Calculated properties

## Ga4 Mn8 Y1 (I-4m2)
DFT-r2SCAN results
energy of formation: -0.18 eV per atom

## B2 O3 Sn2 Te2 (P3)
r²SCAN+rVV10 results
energy of formation: -1.47 eV per atom

## Ga1 Pd3 (I4/mcm)
DFT-PBE results
energy of formation: -0.48 eV per atom

## Ga9Pb2Bi9 (R3m)
DFT-r2SCAN results
net moment: 0.00 μB per atom

## cubic CsPbF3 (Pm-3m)
AFQMC on cohesion (against r²SCAN+rVV10) results
correction by AFQMC to the cohesive energy: -0.03 eV per atom

## Bi1 K1 O2 (Pm)
rev-vdW-DF2 results
energy of formation: -1.42 eV per atom

## Ga2 Li1 Ni3 O8 (R-3m)
DFT-r2SCAN results
largest atomic moment: 0.86 μB
magnetisation: 0.26 T
lead of parallel spins over the best other order: 4 meV per magnetic atom

## MgS2O7 (P21), gap: G0W0, wavelength: 589, thickness: 500
r²SCAN with independent particles and G0W0's gap, where absorption reaches 1 per μm results
remark: 0.82 eV above the gap
photon energy at which absorption reaches 1 per μm: 10.92 eV

## O5 V7 (I4/mmm)
DFT-r2SCAN results
largest atomic moment: 2.08 μB
size of the spin polarisation at Fermi level: 0.0 %

## LaOs6B2C (I4/mmm)
DFT-PBE results
net moment: 0.00 μB per atom

## Co2 Ga2 Th1 (I4/mmm)
DFT-r2SCAN results
volume: 17.2 Å³ per atom

## Nb1 S3 Tl1 (Pnma)
DFT-HSE06 results
computed band gap: 0.88 eV

## B1 Re2 (Pnma)
DFT-PBE results
net moment: 0.00 μB per atom

## rock-salt ScN (Fm-3m)
r²SCAN+rVV10 results
density: 4.33 g/cm³
cohesive energy: 6.76 eV/atom
expt.: density = 4.2 g/cm³, cohesive energy = 6.7 eV per atom (rock-salt)

## Co1 O4 V1 Zn1 (Imma)
r²SCAN+U results
computed band gap: 1.31 eV

## Pd2 Sb3 Sn4 (R-3m), without spin polarization
DFT-r2SCAN results
shear modulus: 20 GPa
Young's modulus: 56 GPa